First-principles data

Within r²SCAN+rVV10, an α-In2Se3-type monolayer of In2SSe2 (Se-In-S-In-Se from the bottom) (lowest form kept from a search in a 1×2 cell, on the polar form's lattice, space group P3m1) (remark: not checked against measurements; only roughly relaxed, and may have returned to the polar or another known form) is found to have an energy measured from that of the polar configuration of 0.00 meV per 5-atom cell, a magnitude of ΔV across it of 1.50 V and a thickness between the outermost atomic planes of 6.56 Å. an α-In2Se3-type monolayer of Al2SSe2 (Se-Al-S-Al-Se from the bottom) (in a form with sixfold metals and the middle anion off-centre, on the polar form's lattice) was studied in DFT-PBEsol (remark: not checked against measurements), where its energy measured from that of the polar configuration equals 130.18 meV per 5-atom cell.